First-principles data

According to PET-MAD-S 1.6 (machine-learned potential), Nb2Mo2CAs3 (P3m1) has a stiffness matrix element C44 of 158.6 GPa.